Computed values

According to HSE06 hybrid DFT, a nearest-neighbor Cd(Ga)–Zn(Ga) pair in α-GaN (charge 0, spin 1, about C1 symmetry, nucleus: N with 3 Ga at 1.94 to 1.95 Å and 1 Cd at 2.23 Å, 3.57 Å from the atom with the most spin) has a smallest-magnitude principal value of the ¹⁴N hyperfine tensor of -2.56 MHz, a ¹⁴N A-tensor eigenvalue of intermediate magnitude of -3.44 MHz, an A(¹⁴N) principal value (largest in magnitude) of 32.4 MHz and a core polarisation term of the ¹⁴N isotropic HFCC of -12.5 MHz.

According to r2SCAN+rVV10 on rev-vdW-DF2 geometries, an ordered monolayer of the thiol C6HF5S (R-SH → RS* + H*, R = pentafluorophenyl, H* on a surface anion) on bare monoclinic HfO2(001) (1.9 molecules per nm², 1 per cell) (remark: this kind of calculation missed its lab check; such changes were mostly too negative; the surface may rebuild to a lower form; the reference surface relaxed to a lower form) has a work function change upon coating (vacuum level shift, no band bending) of 0.46 eV.

At the B2GP-PLYP-D3(BJ)//ωB97X-D3(BJ) level, the gas-phase ion-pair formation e⁻ + WHEt5 → WHEt4⁺ (rearranged) + C2H5⁻ + e⁻ (remark: not checked against measurements; a ground state's spin is unsure) shows a thermodynamic energy threshold E_thr at 0 K of 7.97 eV.

At the r2SCAN+rVV10//rev-vdW-DF2 level, O3 adsorbed on the Ru(10-15) surface with 1.8 preadsorbed acetylacetonate ligands per nm² (1.69 nm² cell, acac: acetylacetonate) (remark: the same calculation in rev-vdW-DF2 missed its lab check on clean surfaces; the program warned about an electronic state; includes a transfer of charge that depends on the cell, and is probably overstated; an adsorbed state may be short-lived; only a state on top of the layer, and a chemisorbed one may have been missed; it may split as it lands) shows an energy of adsorption (negative = exothermic) of -0.87 eV.

At the HSE06 hybrid DFT level, the Ni(Ti) defect in rutile TiO2 (charge -2, spin 1, about D2h symmetry, nucleus: Ti with 6 O at 1.87 to 2.00 Å, 3.54 Å from the atom with the most spin, mean of 4 alike) (remark: hardly checked against measurements for such a metal) shows an A_iso(⁴⁷Ti) of 0.29 MHz and a dipolar hyperfine constant T for ⁴⁷Ti (A∥ = a_iso + 2T) of 0.14 MHz.

At the DD-PBE0 on HSE06 geometries level, a nearest-neighbor Ti(Al)–H(i) pair in wurtzite AlN (P63mc, No. 186) (charge -1, spin 1/2, about Cs symmetry, nucleus: Ti with 1 H at 1.73 Å and 4 N at 1.99 to 2.13 Å, part of the defect and with the most spin) (remark: not checked against measurements) shows a CQ(⁴⁷Ti) of -58.0 MHz.

At the HSE06 hybrid DFT level, As on Si's site next to C on O's site in α-quartz SiO2 (P3221) (in its lowest form at each charge) (remark: the supercell may bias an open shell's anisotropy; not checked against measurements) shows a (0/-1) charge transition level above the VBM at -1.5% hydrostatic volume change of 5.220 eV, a (0/-1) charge transition level above the VBM at +1.5% hydrostatic volume change of 5.170 eV, a thermodynamic transition level ε(0/-1) relative to the valence band maximum under -2% biaxial strain in the (001) plane of 5.282 eV, a thermodynamic transition level ε(0/-1) relative to the valence band maximum under +2% biaxial strain in the (001) plane of 5.089 eV, a defect level E(0/-1) − Ev in the most stable orientation, uniaxially stressed along [100] to -1% strain of 5.212 eV and a defect level E(0/-1) − Ev in the most stable orientation, uniaxially stressed along [100] to +1% strain of 5.159 eV.

At the DFT (PBEsol) level, Ag diffusion along the Σ3 (112)[1-10] symmetric tilt grain boundary in bcc Mo (remark: the same calculation in r2SCAN missed its lab check) shows an activation energy for migration of the Ag–vacancy pair on Mo sites along [1-10] of 1.51 eV and an activation energy for migration of the Ag–vacancy pair on Mo sites along [11-1] of 1.37 eV.

At the HSE06 hybrid DFT level, interstitial O near the interface of amorphous SiO2 on amorphous InGaZnO4 (6.2 Å into the amorphous SiO2 from interface 2, bonded to 1 O + 1 Si at charge 0) (remark: one site in one model) shows an integrated spin density in charge state 0 of 0.00 Bohr magnetons, a distance from the O atom to its nearest bonded neighbour, O, charge state 0 of 1.443 Å and a q_IAO(O), charge state 0 of -0.48 e.

According to r2SCAN+rVV10, layered hexagonal (held flat) AlN with Zn on 12.5% of the cation sites and Sn on 12.5% of the cation sites (stress-free, one quasi-random Al36Zn6Sn6N48 cell) has an effective CN of N of 4.2 and an average bond length lav of N of 1.969 Å.

According to HSE06 ΔSCF on r2SCAN geometries, an O atom (neighbours Ga at 1.93 Å (which has 3 O), Zn at 1.98 Å (4 O), Zn at 2.02 Å (4 O), Zn at 2.05 Å (4 O); 3.9 Å from the defect) at an O vacancy holding one H (charge -1; as H on metal; the missing O was bonded to 1 Ga and 3 Zn; nearest metals Ga at 1.8 Å, Zn at 2.0 Å, Zn at 2.0 Å, Zn at 2.6 Å and In at 3.3 Å) in amorphous multicomponent oxide with In, Ga and Zn cations in a mole ratio of 1:3:6 (remark: not checked against measurements; a learned potential made the glass; it may ionize in a larger cell; metals trap two of the electrons, and in HSE06 such forms are almost never as stable as charge +1; without the cell's charged background, about 0.2 eV higher per unit of positive charge) has an EB(O 1s) − ⟨EB(O 1s, defect-free film)⟩ of -0.35 eV.

According to RPBE + defect scattering theory, a nearest-neighbor O(i)–V(Al) pair in Al3Zr (I4/mmm, No. 139) (vacancy on the 4e Al site, D023 structure) (remark: not checked against measurements) has a Δρ0,avg/c in the dilute limit of 52.9 μΩ cm per at.%.

At the ωB97M-V//ωB97X-D3(BJ) level, gaseous Si(OMe)3(acac) (name: (acetylacetonato)trimethoxysilane) shows a weight of C-centered 2p orbitals in the vertical-ionization hole orbital of 48 %, a weight of O-centered 2p orbitals in the vertical-ionization hole orbital of 45 %, a weight of H-centered 1s orbitals in the vertical-ionization hole orbital of 4 % and an RMS radius of the vertically ionized orbital of 2.3 Å.

At the B3LYP-D4/C-PCM with 12 explicit outer waters level, aqueous [WF(OH)5]²⁻ (octahedral, triplet) shows a mean W–F bond distance of 2.046 Å, a mean W–O(hydroxo) distance of 2.053 Å, a number of hydrogen bonds accepted from the solute by outer-shell water molecules of 4 and a hydrogen-bond number NHB (donor: outer waters, acceptor: solute) of 9.

At the LAK on r2SCAN geometries level, InGaZnO4 (R3m) with Sb on 25% of the Ga sites (3.1×10²¹ cm⁻³) (crystal with Ga and Zn in separate layers, periodic array of neutral dopants, at the undoped r2SCAN lattice, site symmetry m, no spin-orbit coupling) (remark: not checked against measurements) shows a calculated mean energy of the in-gap impurity band above the valence band maximum of 0.18 eV, a calculated E_bottom(in-gap impurity band) − EV of 0.03 eV, a calculated energy above the VBM of the top of the impurity band in the bandgap of 0.25 eV, a fractional occupation of the impurity band in the band gap of 100 %, a proportion of the impurity-induced gap states residing on antimony of 25 % and a combined contribution of the sites adjacent to the Sb dopant to the in-gap defect band of 44 %.

At the HSE06 hybrid DFT level, the Re(Si) defect in ZrSiO4 (I41/amd, No. 141) (with the pure elements as reservoirs) (remark: a hybrid suits this metal reservoir poorly; not checked against measurements) shows an energy of defect formation with the Fermi level at the gap centre of 7.20 eV, a favored charge state for the Fermi level at the gap center of 1 e, an E_form at the VBM (q = +3) of -0.08 eV, an E_form at the VBM (q = +2) of 1.49 eV, an E_form at the VBM (q = +1) of 3.97 eV and an E_form at the VBM (q = 0) of 7.69 eV.

According to binary-encounter-Bethe (BEB) theory on G0W0 levels//ωB97X-D3(BJ), gaseous TaF4(SMe) (name: tetrafluoro(methanethiolato)tantalum) (remark: not checked against measurements) has a total EI cross section (100 eV) of 14.7 Å², a total EI cross section (200 eV) of 12.7 Å², a total EI cross section (500 eV) of 7.97 Å² and a total EI cross section (1000 eV) of 4.97 Å².

At the RPBE on r2SCAN geometries level, Na-for-Ti substitution in amorphous Ru50Ti50 (mean over sites) (remark: not checked against measurements; a learned potential made the glass; only 1 site gave a value) shows a substitutional defect formation energy (bulk Na and bulk Ti reservoirs) of 3.20 eV.

At the optB86b-vdW on r2SCAN geometries level, Rh migration by the vacancy mechanism in W2C (P-31m) (on W's site, paired with a vacancy of W) (remark: not checked against measurements) shows a solute–vacancy binding enthalpy at 0 K (positive when the pair is bound) of 0.35 eV.

According to harmonic transition-state theory on r2SCAN+rVV10//rev-vdW-DF2, the reaction Al(hfac)Cl* → Al(hfac)* + Cl* on Al/Cu-terminated θ-CuAl2(101) (hfac: hexafluoroacetylacetonate) (remark: the same calculation in rev-vdW-DF2 missed its lab check on barriers) has a log10 of the rate constant of the forward reaction in s⁻¹ at 200 °C of 7.5, a log10 of the rate constant of the forward reaction in s⁻¹ at 300 °C of 8.4, a log10 of the rate constant of the forward reaction in s⁻¹ at 400 °C of 9.1 and a log10 of the site-normalized backward rate constant in s⁻¹ at unit coverages, 300 °C of 10.3.

At the optB88-vdW//rev-vdW-DF2 level, the reaction cyclo[CH(SiI2)CHCHCHCH]* → (Cp)* + SiI2* on Ni/Si-terminated NiSi(010) (axes b < a < c) (remark: the same calculation in rev-vdW-DF2 missed its lab check; a bond is so stretched that an adsorbate may be little more than its pieces; the barrier may be far too high, as the path may not begin at the reactant's lowest pose) shows an ETS − EIS, with the adsorbed reactant as initial state of 1.02 eV.

According to r2SCAN with HSE06 band edges, the Mn(i) defect in MgAl2O4 spinel (Fd-3m, No. 227) (remark: a lower state may be missing; an unsure finite-size correction) has a no-phonon line energy for electron trapping by the defect in charge state +3 of 4.90 eV, a Franck–Condon relaxation energy on electron trapping by the +3 charge state of 1.84 eV, an avg. phonon energy (e⁻ capture at q = +3) of 74 meV, a classical barrier for nonradiative electron capture in the +3 charge state of 1.28 eV and an emission linewidth at 300 K for electron capture by the +3 charge state of 0.92 eV.

At the r2SCAN meta-GGA level, Fe (Im-3m, No. 229) (in tension along [110], other stresses relaxed) (remark: functionals differ widely for this metal) shows a Cauchy stress at 1% tensile strain of 1.91 GPa, a Cauchy stress at 2.5% tensile strain of 4.63 GPa, a Cauchy stress at 5% tensile strain of 7.81 GPa, a Cauchy stress at 7.5% tensile strain of 12.1 GPa, a Cauchy stress at 10% tensile strain of 16.9 GPa and a Cauchy stress at 12.5% tensile strain of 21.4 GPa.

According to HSE06 hybrid DFT, a nearest-neighbor Au(Si)–Mn(i) pair in diamond cubic Si (Fd-3m, No. 227) (charge +1, spin 3/2, about C3v symmetry, nucleus: Si with 4 Si at 2.35 to 2.37 Å, 6.08 Å from the atom with the most spin, mean of 6 alike) (remark: may be spin-contaminated; sensitive to the k-mesh) has a Voronoi spin population of the atom of -0.027 electrons, an atomic s spin population ρs (PAW sphere) of -0.002 electrons, a site-projected net spin of p character (PAW sphere) of -0.011 electrons and an integrated d spin density inside the atomic PAW sphere of -0.001 electrons.

According to r2SCAN+rVV10//rev-vdW-DF2, cleavage of Al(CH3)2Cl* into Al(CH3)2* + Cl* on an Al3Ta(110) slab terminated by Al and pre-covered by 8.6 CH3O per nm² (1.4 nm² cell) (remark: the same calculation in rev-vdW-DF2 missed its lab check on clean surfaces' barriers; the layer has a lower arrangement that the search missed; the saddle has no imaginary mode on a rigid slab; the surface itself rearranges; the layer rearranges into a higher form than its reference, and a lower one may exist; it binds differently on the clean surface; the clean surface's value is doubtful) has a transition-state energy relative to that on the clean surface, both referenced to the gas phase of 2.57 eV.

According to r2SCAN+rVV10, a vacuum-separated Hf0.5Zr0.5O2 (-111) slab containing 6 cation layers and constructed from the monoclinic structure (space group P21/c) (Hf and Zr in alternate planes, bare, doped with 1 Ta for Hf and 1 N for O per 44 Å² cell, dopants in the outermost cation layer) (remark: not checked against measurements) has an average bond-vector change from doping in cation layer 1, counting from the doped side of 0.09 Å, an average bond-vector change from doping in cation layer 2, counting from the doped side of 0.05 Å, an average bond-vector change from doping in cation layer 3, counting from the doped side of 0.02 Å, an average bond-vector change from doping in cation layer 4, counting from the doped side of 0.01 Å, an average bond-vector change from doping in cation layer 5, counting from the doped side of 0.00 Å and an average bond-vector change from doping in cation layer 6, counting from the doped side of 0.00 Å.

At the ωB97M-V/C-PCM//B3LYP-D4 level, the aqueous cleavage of the Si-O bond of Si(OSiH3)F2-OSiH3 (a cluster model of SiO2) by water (1 further explicit water, in pure water, associative path) (remark: this method missed its lab check) shows a Gibbs free energy of the product complex relative to the separated reactants at 25 °C of 29.9 kJ mol⁻¹.

At the HSE06 on r2SCAN geometries level, a Ga atom (bonded to 5 O; 3.96 Å from the defect) at an O vacancy with one H 2.9 Å away (charge -1; as H on metal; the missing O was bonded to 4 Ga; the metals nearest to the vacant site are Ga at 1.4 Å, Ga at 1.5 Å, Ga at 2.4 Å, Ga at 3.5 Å and Ga at 3.8 Å) in amorphous In-Ga oxide (In:Ga = 1:5) (remark: such values missed their lab check; a learned potential made the glass; metals trap two of the electrons, and in HSE06 such forms are almost never as stable as charge +1) shows a C_Q (e²qQ/h) of ⁷¹Ga of -30.4 MHz.

According to r2SCAN meta-GGA, an O atom (neighbours Ga at 1.85 Å (which has 5 O), In at 2.19 Å (3 O), In at 2.27 Å (5 O), In at 2.33 Å (6 O); 2.75 Å from the defect) at an O vacancy holding one H (charge +1; as H on metal; the missing O was bonded to 3 In and 1 Ga; nearest metals In at 2.5 Å, In at 2.5 Å, In at 2.7 Å, Ga at 2.7 Å and In at 3.0 Å) in amorphous indium-gallium oxide (1:1 In:Ga) (remark: such values missed their lab check; a learned potential made the glass; includes a lasting rearrangement of the glass) has a ¹⁷O quadrupolar coupling constant C_Q of 2.37 MHz and an electric field gradient asymmetry parameter of 0.85.

According to r2SCAN ΔSCF on r2SCAN+rVV10 geometries, a Co atom (in C6H5CoO; bonded to 6 C, and to 2 Pd of the surface) of the adsorbed product of the step CoCp(CO)2 → Co(C5H5)(CO)* + CO* on pristine Pd(111) (coverage 0.95 per nm²) (remark: its lab check passed, but had no case like this; may be in another magnetic state; its calibration, in a metal, may not carry over; the product may have lower forms; less sure for a transition metal in a compound) has a Co 2p3/2 BE (vs. EF, one-point calibration to experiment) of 778.52 eV.

According to optB88-vdW//rev-vdW-DF2, Ta(HI)(NH)I4 adsorbed on N-terminated ε-TaN(10-11) (remark: the same calculation in rev-vdW-DF2 missed its lab check; some starts fell apart, so it may be short-lived) has an E_form using solid Ta and HI, NH3 and H2 gases as references of -7.52 eV.

According to harmonic transition-state theory on optB88-vdW//rev-vdW-DF2, the surface reaction SiCl4* → SiCl3* + Cl* over Si-terminated Mo3Si(110) with a preadsorbed Cl density of 4.4 per nm² (1.35 nm² cell) (remark: the same calculation in rev-vdW-DF2 missed its lab check on clean surfaces' barriers; DFT didn't follow the whole path) has a log10 of the rate constant of the forward reaction in s⁻¹ at 200 °C of 8.9, a log10 of the rate constant of the forward reaction in s⁻¹ at 300 °C of 9.5, a log10 of the rate constant of the forward reaction in s⁻¹ at 400 °C of 9.8 and a log10 of the site-normalized backward rate constant in s⁻¹ at unit coverages, 300 °C of -1.3.